Mg4ZrTiO8 in C2/m by MACE-MPA-0+D3(BJ) (machine-learned potential) (remark: without LO-TO splitting) → highest Γ-point phonon frequency 675 cm^-1
tungsten molybdenum oxide (W$_3$MoO$_{12}$) in P4/mmm, -1% axial strain in the [001] direction by SevenNet-l3i5 (machine-learned potential) → strain energy 2.638 meV/atom, uniaxial stress (+ tensile, − compressive) -5.968 GPa
TiMoN$_2$F$_4$ in Amm2 by PET-MAD-S 1.6+D3(BJ) (machine-learned potential) → lowest zone-center optical phonon frequency (negative if imaginary) 89.50 cm^-1
ruthenium nickel silicide (Ru$_3$NiSi$_4$) in Pm by PET-OMat-S (machine-learned potential) → mean atomic volume 13.3 A^3/atom
manganese iron oxide (MnFeO$_3$) in R3c, pressure: 3 GPa by DFT-PBEsol → D(E) averaged from about 0.2 eV below to about 0.2 eV above E$_F$ 0.585 states/eV per atom, spin polarization near E$_F$ -39.17 %, maximum spin magnetic moment on a single atom 3.695 μ_B
rubidium nickel oxide (Rb$_3$NiO$_3$) in P2$_1$/c by PBE+U → mean atomic volume 20.5 A^3/atom
InGaPSb in Pm, -0.75% equibiaxial strain in (001) by DFT-PBE → lattice parameter along the a axis 7.035 angstrom, cell parameter along the b axis 4.238 angstrom, c-axis lattice parameter 7.481 angstrom, mass per unit volume 5.022 g/cc, mean nearest-neighbour distance 2.526 angstrom, shortest center-to-vertex distance in the Ga coordination polyhedron 2.395 angstrom
indium gallium phosphide (InGaP$_2$) in P3m1, +1% axial strain in the [0001] direction by CHGNet 0.3.0 (machine-learned potential) → strain energy 0.327 meV/atom, uniaxial stress (+ tensile, − compressive) 0.486 GPa